Computed values

WBeB (P-6m2); r2SCAN; enthalpy of formation -0.29 eV atom⁻¹
Fe4Os3Ir9 (Pm-3n); r2SCAN; enthalpy of formation 0.01 eV atom⁻¹